Calculated properties

* AlN(000-1)-(2×2)-Al_ad, clean surface, neutral P atom on N's site, 1.00 nm² cell: RPBE//r²SCAN+rVV10 (remark: r2SCAN+rVV10 missed its lab check) E_seg (atomic layer 5 → adatom-bearing site in layer 1, negative = favorable) -2.46 eV, segregation energy from the fifth atomic layer to a threefold top-layer site (negative if favourable) -1.86 eV, segregation energy from the fifth to the third atomic layer (negative if favorable) -1.53 eV